First-principles data

At the PBEsol level, Mg2GaSi in Amm2 shows a lowest zone-center optical phonon frequency (negative if imaginary) of 122.8 cm^-1, a dimensionless electron–phonon coupling λel-ph of 0.357 and a mean free path le of conduction electrons at 300 K of 14.38 nm.
According to BEEF-vdW, SrGeCl6 in Fm-3m has a lowest zone-center optical phonon frequency (negative if imaginary) of -56.49 cm^-1.
At the HSE06 level, trigonal BaSi2 in P-3m1 (+5.4% [0001]/[1-100] shear strain) shows a lowest zone-center optical phonon frequency (negative if imaginary) of 110.8 cm^-1.
At the PBEsol level, Zn2Cd4STe5 in P3m1 shows a lowest zone-center optical phonon frequency (negative if imaginary) of 19.47 cm^-1.